Computed values

- Ir2Ni, (0001) slab, about 13 Å thick ({111} on the underlying cubic axes), with Rh for the outermost Ir: LDA (VWN) DOS near E_F (about ±0.2 eV) 1.708 states/eV per atom, spin polarisation near the Fermi level -17.70 %, maximum spin magnetic moment on a single atom 0.490 μ_B
- MnP-type NiGe, (100) slab, 7.9 Å film: GGA-PBEsol DOS near E_F (about ±0.2 eV) 0.560 states/eV per atom
- bcc Fe, (111) slab, 11.3 Å film: revPBE (remark: doubtful: it includes the strain energy of another functional's geometry) specific surface energy 2.6 J m⁻² [lab value: Fe (Im-3m): mean surface energy 2.1 J/m² (generally measured just below the melting point)]
- TaWSe4 (#12), 2D slab, 2 layers: PBE+D3(BJ) energy of cleavage 0.6 J m⁻²